Calculated properties

DFT (r2SCAN) run on alpha-quartz silica, complex formed by fluorine at the oxygen position and carbon at the silicon position, charge -1 finished: Bader charge on a single Si atom at 1.3 Å from the defect centre = 3.15 e, Bader charge on a single O atom at 1.8 Å from the defect centre = -1.42 e, Bader charge on a single O atom at 2.0 Å from the defect centre = -1.40 e, Bader charge on a single O atom at 2.4 Å from the defect centre = -1.62 e, Bader charge on a single O atom at 2.5 Å from the defect centre = -1.42 e, Bader charge on a single O atom at 2.6 Å from the defect centre = -1.61 e